Computed values

chalcopyrite AgGaS2 (I-42d); r2SCAN+rVV10; r2SCAN Boltzmann-transport lattice thermal conductivity κl along the best-conducting direction at room temperature 0.97 W/mK; ΔκL/κL from natural to isotopically pure composition (r2SCAN+vdW, 300 K) 0.65 %
tetragonal CuCdAuSiTe4 (I-4), temperature: 300, mass of: Au, mass: 107.9; Boltzmann equation in r2SCAN+rVV10, with Au's mass set to 107.9; off-diagonal share of the phonon thermal conductivity at room temperature from r2SCAN Boltzmann transport with one atomic species assigned a different mass 15.40 %; 4-phonon to total scattering rate ratio τ_4ph⁻¹/τ_tot⁻¹ for heat-carrying modes with one element's mass rescaled (phonon BTE, r2SCAN, 300 K) 28.5 %; mean free path Λ50 at which the normalized cumulative κ_lat reaches 0.5 (r²SCAN BTE, one element's mass modified, T = 300 K) 11.2 nm; κL along a at room temperature (BTE, r2SCAN, one element's mass modified) 0.78 W/mK; κL along b at room temperature (r2SCAN, phonon BTE, modified mass for one element) 0.78 W/mK; κL along c at room temperature (r2SCAN BTE, mass of one atomic species changed) 0.59 W/mK